DFT results

r2SCAN run on NbTa2Na3N6 in C2/m, #12 finished: hole mass (along a) = 0.29 m_e, hole mass (along b) = 0.29 m_e, hole mass (normal to the ab plane) = 16 m_e
r2SCAN run on Ca5P3F in P63/mcm finished: hole mass (in the ab plane) = 0.34 m_e, hole mass (along c) = 0.13 m_e
r2SCAN run on PuRb3Cs2O6 in C2/m, #12 finished: hole mass (along b) = 3.0 m_e, hole mass (at 14° from the normal to the bc plane) = 3.2 m_e, hole mass (at 14° from c) = 6.6 m_e
r²SCAN+rVV10 run on InSeS in P21/c finished: hole mass (at 23° from a) = 0.41 m_e, hole mass (at 15° from [101]) = 3.5 m_e, hole mass (along b) = 7.5 m_e
r²SCAN+U+rVV10 run on VZnKCl6 in C2/c, #15 finished: hole mass (along b) = 7.5 m_e, hole mass (along a) = 22 m_e
r²SCAN+rVV10 run on ZnMgKCl5 in C2/c, #15 finished: hole mass (at 9° from [101]) = 1.9 m_e, hole mass (along b) = 7.2 m_e, hole mass (at 13° from [10−1]) = 10 m_e
r2SCAN run on Na2CaMgF6 in P21/c finished: hole mass (normal to the ab plane) = 4.9 m_e, hole mass (along a) = 28 m_e, hole mass (along b) = 29 m_e
r²SCAN+rVV10 run on ZnBrCl in Cmc2_1, #36 finished: hole mass (along c) = 0.99 m_e, hole mass (along b) = 2.6 m_e, hole mass (along a) = 3.2 m_e
r2SCAN run on Ga4In2O9 in P-3c1, #165 finished: hole mass (in the ab plane) = 4.7 m_e, hole mass (along c) = 3.4 m_e
r²SCAN+rVV10 run on GdCsTe2 in R-3m, #166 finished: hole mass (in the ab plane) = 0.44 m_e, hole mass (along c) = 3.0 m_e
r2SCAN run on Ce2MnO2Te2 in C2/m finished: hole mass (at 24° from the normal to the ab plane) = 14 m_e
r²SCAN+rVV10 run on LiBrO4·3H2O in P6_3mc, #186 finished: hole mass (along c) = 1.4 m_e
r²SCAN+U+rVV10 run on MnCuTl2Br5 in Cmc2_1, #36 finished: hole mass (along a) = 1.5 m_e, hole mass (along c) = 6.8 m_e
r²SCAN+rVV10 run on MgIBr in P21/m finished: hole mass (along b) = 0.31 m_e, hole mass (along a) = 2.5 m_e
r²SCAN+rVV10 run on HgCaK2Cl6 in R3, #146 finished: hole mass (in the ab plane) = 2.7 m_e, hole mass (along c) = 1.8 m_e
r²SCAN+rVV10 run on Rb3I2Cl in P-3m1 finished: hole mass (in the ab plane) = 2.1 m_e
r²SCAN+rVV10 run on PuCl4 in P2/c, #13 finished: hole mass (at 9° from the normal to the ab plane) = 2.4 m_e, hole mass (along b) = 10 m_e, hole mass (at 9° from a) = 14 m_e
r²SCAN+rVV10 run on CdMgSe2 in P-4m2, #115 finished: hole mass (in the ab plane) = 0.91 m_e, hole mass (along c) = 1.1 m_e
r²SCAN+rVV10 run on C3H2CuN7 in P2_1/c, #14 finished: hole mass (along c) = 8.2 m_e, hole mass (along b) = 16 m_e
r²SCAN+rVV10 run on C15H24N2O4 in P1 finished: hole mass (at 3° from [110]) = 3.7 m_e, hole mass (at 6° from [1−10]) = 6.3 m_e
r2SCAN run on chalcopyrite CdSiAs2 in I-42d finished: hole mass (in the ab plane) = 0.46 m_e, hole mass (along c) = 0.17 m_e
r2SCAN run on Ba2O2F2 in C2/m, #12 finished: hole mass (along a) = 1.7 m_e, hole mass (along b) = 4.1 m_e
r²SCAN+rVV10 run on RbFrS2 in Imm2, #44 finished: hole mass (along b) = 1.1 m_e, hole mass (along c) = 2.4 m_e, hole mass (along a) = 3.6 m_e
r2SCAN run on AgNaAs2O6 in C2/c, #15 finished: hole mass (at 12° from [10−1]) = 4.6 m_e, hole mass (at 27° from [101]) = 9.8 m_e, hole mass (along b) = 45 m_e
r²SCAN+rVV10 run on UY3K4S8 in R-3m, #166 finished: hole mass (in the ab plane) = 24 m_e
r2SCAN run on Zn3SeS2 in Cc, #9 finished: hole mass (normal to the ab plane) = 0.50 m_e, hole mass (along b) = 1.0 m_e, hole mass (along a) = 1.0 m_e
r²SCAN+rVV10 run on GeSbCl in P2/m, #10 finished: hole mass (along b) = 0.15 m_e, hole mass (at 6° from a) = 0.56 m_e, hole mass (at 6° from the normal to the ab plane) = 1.6 m_e
r²SCAN+rVV10 run on C23H34O3 in P1, #1 finished: hole mass (at 8° from b) = 32 m_e
r²SCAN+rVV10 run on HgGe2S4 in I4/m finished: hole mass (in the ab plane) = 2.2 m_e, hole mass (along c) = 0.83 m_e
r2SCAN run on Al5AgSe8 in C2, #5 finished: hole mass (at 12° from the normal to the bc plane) = 0.92 m_e, hole mass (at 12° from c) = 1.8 m_e, hole mass (along b) = 3.1 m_e
r²SCAN+U run on KCoFe(PO4)2 in P21/c finished: hole mass (along a) = 7.0 m_e
r2SCAN run on Ru2PdRbO8 in C2/m, #12 finished: hole mass (along a) = 1.1 m_e, hole mass (along b) = 1.5 m_e, hole mass (normal to the ab plane) = 46 m_e